Simulation summary

Crystal & Space group & Method & Result \\
\hline
ScAl(BO3)2 & R-3 & DFT-r2SCAN & average frequency weighted by the Sc partial VDOS 264 cm⁻¹; average frequency weighted by the Al partial VDOS 403 cm⁻¹; average frequency weighted by the B partial VDOS 908 cm⁻¹; average frequency weighted by the O partial VDOS 545 cm⁻¹ \\
rhombohedral Cd$_{4}$TeS$_{3}$ & R3m, No. 160 & r²SCAN+rVV10 & average frequency weighted by the Cd partial VDOS 98 cm⁻¹; average frequency weighted by the Te partial VDOS 116 cm⁻¹; average frequency weighted by the S partial VDOS 240 cm⁻¹ \\